Simulation summary

PBEsol on HSE06 geometries gives the Ga_i defect in wurtzite GaN (space group P6_3mc) (charge +2, spin 1/2, about C3v symmetry, nucleus: N with 4 Ga at 1.95 to 1.97 Å, 2.73 Å from the atom with the most spin, mean of 3 alike) an a_iso(¹⁴N) of 30.2 MHz, an axial part b of the ¹⁴N hyperfine interaction (A∥ = a_iso + 2b) of 3.35 MHz, a ¹⁴N quadrupole coupling constant e²qQ/h of 0.52 MHz and a net spin within the atom's Voronoi cell of 0.074 electrons. DD-PBE0 on HSE06 geometries predicts that the Fe_i defect in β-N4Si3 (charge 0, spin 1, about S6 symmetry, nucleus: N with 3 Si at 1.73 Å, 4.44 Å from the atom with the most spin, mean of 6 alike) has an a_iso(¹⁴N) of -0.53 MHz, an axial part b of the ¹⁴N hyperfine interaction (A∥ = a_iso + 2b) of 0.06 MHz, a ¹⁴N quadrupole coupling constant e²qQ/h of -2.40 MHz and a net spin within the atom's Voronoi cell of -0.001 electrons. DD-PBE0 on HSE06 geometries predicts that a nearest-neighbor V_Al–H_i pair in wurtzite AlN (charge +1, spin 3/2, about Cs symmetry, nucleus: N with 3 Al at 1.88 to 1.90 Å, with the most spin, mean of 3 alike) (remark: a state with opposed spins is lower; the ground state is unsure) has an a_iso(¹⁴N) of 8.07 MHz, an axial part b of the ¹⁴N hyperfine interaction (A∥ = a_iso + 2b) of 12.5 MHz, a ¹⁴N quadrupole coupling constant e²qQ/h of 5.77 MHz and a net spin within the atom's Voronoi cell of 0.831 electrons. DD-PBE0 on HSE06 geometries predicts that Cu on Si's site in Si2N2O (space group Cmc21) (charge -2, spin 1/2, about C1 symmetry, nucleus: N with 2 Si at 1.65 Å and 1 Cu at 1.96 Å, 1.96 Å from the atom with the most spin) has an a_iso(¹⁴N) of 21.0 MHz, an axial part b of the ¹⁴N hyperfine interaction (A∥ = a_iso + 2b) of 2.94 MHz, a ¹⁴N quadrupole coupling constant e²qQ/h of -1.58 MHz and a net spin within the atom's Voronoi cell of 0.051 electrons.